We ran DFT (r2SCAN) on Ba3Pd6In5 (Immm) and found that its states at the Fermi level per eV per atom of its element (Ba 5d) is 0.43, its states at the Fermi level per eV per atom of its element (Pd 4d) is 0.21, its states at the Fermi level per eV per atom of its element (In 5s) is 0.083 and its states at the Fermi level per eV per atom of its element (In 5p) is 0.59.